{"formula": "CoNiIr2", "sg": "Cm", "xc": "DFT-r2SCAN", "ΔEf [eV/atom]": 0.04}
{"formula": "tetragonal Cu5 In2 Mn1", "sg": "P4/mmm", "xc": "DFT-r2SCAN", "Mn 3d contribution to N(EF) in states per eV per Mn atom": 0.40, "Cu 3d contribution to N(EF) in states per eV per Cu atom": 0.070, "In 5s contribution to N(EF) in states per eV per In atom": 0.050, "In 5p contribution to N(EF) in states per eV per In atom": 0.35}
{"formula": "monoclinic I4 Tl2 Zn1", "sg": "P2_1", "xc": "r2SCAN+rVV10", "theoretical direct band gap with SOC [eV]": 2.65}
{"formula": "EuBi3O4Cl4", "sg": "Pmm2", "xc": "r2SCAN+rVV10 shifted to the HSE06 gap", "long-wavelength refractive index": 2.21, "high-frequency dielectric constant": 4.89, "n(589 nm)": 2.46, "double refraction at long wavelengths": 0.148, "birefringence Δn at 589 nm": 0.292, "photon energy at which the direct absorption coefficient reaches 1 μm⁻¹ [eV]": 2.03}